Simulation summary

1. amorphous HfO2 with 6.7 OH per nm², reaction HfCl4 → HfCl3* + Cl* at a full inhibitor layer of CF3C2H4SH (bound by CF3C2H4SH + OH* → C3H4SF3* + H2O; 3.3 per nm²), 1.19 nm² cell, gas at 10 Pa: transition-state theory on rev-vdW-DF2//r2SCAN+rVV10 (remark: not checked against measurements; from a constrained structure, not a true saddle; one patch of a glass that a learned potential made; the product can fall back, so it assumes a further step that takes 1 s; the top may be a constrained point on the way into the layer; with estimated vibrations) lg(r$_{net}$ / s⁻¹) per site, competing pathways excluded, T = 150 °C -10.4, lg(r$_{net}$ / s⁻¹) per site, competing pathways excluded, T = 250 °C -11.0, lg(r$_{net}$ / s⁻¹) per site, competing pathways excluded, T = 350 °C -11.4